Simulation summary

diamond cubic Si (space group Fd-3m), Se on Si's site next to Zn on Si's site, charge +1, spin 1/2, about Cs symmetry
functional: PBEsol on HSE06 geometries
remark: probably depends on the cell's size
spin population summed over all Se atoms: 0.01 electrons
spin population summed over all Si atoms: 0.92 electrons
spin population summed over all Zn atoms: 0.07 electrons